Q: What does PBEsol give for the Ni-Au-Ag compound Ni2AuAg in Pmm2 (-3% strain along [100], no Poisson relaxation)?
A: The mean distance to the nearest neighbour is 2.635 Å, the shortest distance from Ag to its first shell of neighbours is 2.635 Å and the longest distance from Ag to its first shell of neighbours is 2.699 Å.

Task: estimate the PBE result for magnesium monosulfide in P63mc (-1.5% strain along [1-100], no Poisson relaxation).
Answer: mean distance to the nearest neighbour 2.449 Å, shortest distance from S to its first shell of neighbours 2.446 Å and longest distance from S to its first shell of neighbours 2.460 Å

Q: What does PBEsol give for the hafnium zirconium chromium fluoride HfZr2CrF12 in R-3m (with the lattice vectors of HfZr2MoF12)?
A: The mean distance to the nearest neighbour is 2.017 Å and the mean distance from the Cr site to its 6 nearest neighbours is 2.123 Å.

Task: estimate the r2SCAN result for the molybdenum zirconium titanium silicide MoZr2TiSi8 in Amm2 (applied [100]–[001] shear of +1.2%).
Answer: mean distance to the nearest neighbour 2.520 Å, shortest distance from Si to its first shell of neighbours 2.370 Å and longest distance from Si to its first shell of neighbours 3.149 Å

Q: What does PBE give for NiCu3 in Pmmm (on the lattice of PtCu3)?
A: The mean distance to the nearest neighbour is 2.601 Å and the mean distance from the Ni site to its 12 nearest neighbours is 2.626 Å.

Task: estimate the PBEsol result for Al5Co2MnPtAu in Pm (on the lattice of Al5Co2MnPtNi).
Answer: mean distance to the nearest neighbour 2.444 Å and mean distance from the Au site to its 14 nearest neighbours 2.733 Å

Q: What does PBEsol give for TaNbO5 in Pmm2 (+3.6% shear strain between [100] and [010])?
A: The mean distance to the nearest neighbour is 1.884 Å, the shortest distance from Nb to its first shell of neighbours is 1.800 Å and the longest distance from Nb to its first shell of neighbours is 2.195 Å.

Q: What does PBEsol give for CoPdGe2 in P21 (-3% biaxial strain in the (001) plane, other dimensions held)?
A: The mean distance to the nearest neighbour is 2.382 Å, the shortest distance from Pd to its first shell of neighbours is 2.433 Å and the longest distance from Pd to its first shell of neighbours is 2.943 Å.

Q: What does PBEsol give for B3 aluminium antimonide (+1.6% equibiaxial strain in (001), other strain components zero)?
A: The mean distance to the nearest neighbour is 2.696 Å, the shortest distance from Al to its first shell of neighbours is 2.696 Å and the longest distance from Al to its first shell of neighbours is 2.696 Å.

Task: estimate the r2SCAN result for HfMoCN in P3m1 (-3.6% biaxial strain in the (0001) plane, other dimensions held).
Answer: mean distance to the nearest neighbour 2.176 Å, shortest distance from N to its first shell of neighbours 2.203 Å and longest distance from N to its first shell of neighbours 2.238 Å

Q: What does rev-vdW-DF2 give for the copper zinc oxide CuZnO2 in P4/nmm (with the lattice vectors of SnZnO2)?
A: The mean distance to the nearest neighbour is 1.966 Å and the mean distance from the Cu site to its 4 nearest neighbours is 1.960 Å.

Q: What does PBEsol give for a 2D form of ordered MoSe0.5S1.5 (+1.6% uniaxial strain along the shortest lattice vector, other dimensions fixed)?
A: The mean distance to the nearest neighbour is 2.410 Å, the height between the outermost atoms is 3.421 Å, the shortest distance from Se to its first shell of neighbours is 2.516 Å and the longest distance from Se to its first shell of neighbours is 2.524 Å.

Q: What does PBEsol give for Cd2As3I in C2/c (+4.5% equibiaxial strain in (001), other strain components zero)?
A: The mean distance to the nearest neighbour is 2.637 Å, the shortest distance from As to its first shell of neighbours is 2.448 Å and the longest distance from As to its first shell of neighbours is 2.757 Å.

Task: estimate the r2SCAN result for the Au-In compound Au2In in I4/mmm.
Answer: mean distance to the nearest neighbour 2.819 Å, lattice constant a 3.710 Å, lattice constant c 8.459 Å and mean distance from the In site to its 14 nearest neighbours 3.165 Å

Task: estimate the rev-vdW-DF2 result for the chromium cobalt thallium selenide CrCo3Tl2Se4 in P-4m2 (applied [110]–[001] shear of +3.6%) (remark: doubtful).
Answer: mean distance to the nearest neighbour 2.534 Å, shortest distance from Se to its first shell of neighbours 2.337 Å and longest distance from Se to its first shell of neighbours 2.394 Å

Q: What does PBE give for the Co-Rh compound CoRh in C2/m (with the lattice vectors of RuRh)?
A: The mean distance to the nearest neighbour is 2.643 Å and the mean distance from the Co site to its 12 nearest neighbours is 2.690 Å.